Calculated properties

With r²SCAN, we obtain for VCrAl (space group I4mm) a m(V) of 1.78 Bohr magnetons, a m(Cr) of -2.07 Bohr magnetons and a m(Al) of 0.05 Bohr magnetons.
With r²SCAN, we obtain for hexagonal Co6TiP4 (space group P-6m2) a m(Ti) of 0.59 Bohr magnetons.
Calculations on NbFeNi14 (space group P4/mmm) with r²SCAN yield a m(Nb) of -0.15 Bohr magnetons and a m(Fe) of 3.28 Bohr magnetons.
Calculations on Sr2BiCrO6 (space group C2/m) with r2SCAN+U yield a m(Cr) of 2.43 Bohr magnetons.
Calculations on orthorhombic ZnBa2Sb (space group Amm2) with r2SCAN+rVV10 yield a m(Zn) of 0.09 Bohr magnetons.
With r²SCAN, we obtain for tetragonal NpTlO3 (space group P4/mbm) a m(Np) of 1.73 Bohr magnetons.
With r2SCAN+U, we obtain for rhombohedral MoVF6 (space group R-3) a m(V) of 1.58 Bohr magnetons and a m(Mo) of 1.76 Bohr magnetons.
With r²SCAN, we obtain for RaZnAm2S5 (space group I4/mcm) a m(Am) of 5.89 Bohr magnetons.
With r2SCAN+rVV10, we obtain for orthorhombic AmCdCsTe3 (space group Cmcm) a m(Am) of 6.24 Bohr magnetons.
Calculations on CsCuMn2Cl8 (space group P-3) with r2SCAN+U+rVV10 yield a m(Cu) of -0.72 Bohr magnetons and a m(Mn) of 4.16 Bohr magnetons.
With r²SCAN, we obtain for hexagonal InCuGd (space group P-62m) a m(Gd) of 7.21 Bohr magnetons.
Calculations on triclinic NpFeZn2O6 (space group P-1) with r2SCAN+U yield a m(Fe) of 3.39 Bohr magnetons and a m(Np) of 1.14 Bohr magnetons.
Calculations on rhombohedral WVF6 (space group R-3) with r2SCAN+U yield a m(V) of 2.19 Bohr magnetons and a m(W) of 1.06 Bohr magnetons.
With r²SCAN, we obtain for orthorhombic Rh2PdCuO6 (space group Cmmm) a m(Cu) of 0.64 Bohr magnetons, a m(Pd) of 0.11 Bohr magnetons and a m(Rh) of 0.34 Bohr magnetons.
Calculations on TaNb14Fe (space group P4/mmm) with r²SCAN yield a m(Fe) of 2.41 Bohr magnetons.
With r²SCAN, we obtain for trigonal Co8Mg3Sc (space group P3m1) a m(Sc) of -0.41 Bohr magnetons.